Simulation summary

## (-111) face of bare monoclinic HfO2, ordered monolayer of the thiol C8H18S (R-SH → RS* + H*, R = octyl, H* on a surface anion), 2.29 molecules per square nanometre, with 1 in the computational cell
r2SCAN+rVV10 on rev-vdW-DF2 geometries results
remark: not checked against measurements
energy change per molecule on reaction of the gas with the uncoated surface (negative if energy is released): -2.43 eV

## bare Cu(100), ordered monolayer of the alkyne C6H10 (R-C≡CH → RCC* + ½ H2, R = butyl), 5.26 molecules per nm², 2 per cell
BEEF-vdW on rev-vdW-DF2 geometries results
remark: not checked against measurements
energy change per molecule on reaction of the gas with the uncoated surface (negative if energy is released): -0.73 eV
substrate workfunction (WF) before SAM deposition: 4.74 eV

## bare (0001)-oriented α-Al2O3 substrate, ordered monolayer of the sulfonic acid C4H10O3S (R-SO3H → RSO3* + H*, R = butyl, H* on a surface anion), 2.56 molecules per square nanometre, with 1 in the computational cell
rev-vdW-DF2 results
remark: not checked against measurements
energy change per molecule on reaction of the gas with the uncoated surface (negative if energy is released): -3.17 eV
grafting energy per unit area from the vapour onto the ungrafted surface (negative = favourable): -8.1 eV/nm²

## bare W(110) substrate, ordered monolayer of the amine C6H7N (R-NH2 → RNH2*, R = phenyl), 3.54 molecules per square nanometre, with 1 in the computational cell
BEEF-vdW on rev-vdW-DF2 geometries results
remark: not checked against measurements
energy change per molecule on reaction of the gas with the uncoated surface (negative if energy is released): -0.88 eV
substrate workfunction (WF) before SAM deposition: 5.06 eV

## bare Mo(110) substrate, ordered monolayer of the sulfonic acid C18H38O3S (R-SO3H → RSO3* + ½ H2, R = octadecyl), 4.77 molecules per square nanometre, with 1 in the computational cell
rev-vdW-DF2 results
remark: not checked against measurements
energy change per molecule on reaction of the gas with the uncoated surface (negative if energy is released): -3.97 eV
grafting energy per unit area from the vapour onto the ungrafted surface (negative = favourable): -18.9 eV/nm²
substrate workfunction (WF) before SAM deposition: 4.82 eV

## bare Ru(0001) substrate, ordered monolayer of the alcohol C4H10O (R-OH → RO* + ½ H2, R = butyl), 5.29 molecules per square nanometre, with 1 in the computational cell
r2SCAN+rVV10 on rev-vdW-DF2 geometries results
remark: not checked against measurements
energy change per molecule on reaction of the gas with the uncoated surface (negative if energy is released): -1.08 eV
substrate workfunction (WF) before SAM deposition: 5.16 eV

## TiO2(101) (anatase, clean surface), ordered monolayer of the sulfonic acid C8H18O3S (R-SO3H → RSO3* + H*, R = octyl, H* on a surface anion), 3.45 molecules per square nanometre, with 2 in the computational cell
rev-vdW-DF2 results
remark: not checked against measurements
energy change per molecule on reaction of the gas with the uncoated surface (negative if energy is released): -2.35 eV
grafting energy per unit area from the vapour onto the ungrafted surface (negative = favourable): -8.1 eV/nm²